Compound & Space group & Case & Method & N off-site displacement Δr [Å] \\
\hline
wurtzite ZnO & P63mc & N on O's site, charge +1, 2 unpaired electrons & r²SCAN & 0.02 \\